Calculations on Fe replacing Al (Fe(Al)) in InAlP₂ in P4̄m2 with HSE06 hybrid DFT yield a nearest-neighbour Fe–P distance, charge state 0 of 2.38 Å, an iron displacement from the lattice site in the 0 charge state of 0.01 Å, a nearest-neighbour Fe–P distance, charge state -1 of 2.40 Å and an iron displacement from the lattice site in the -1 charge state of 0.00 Å.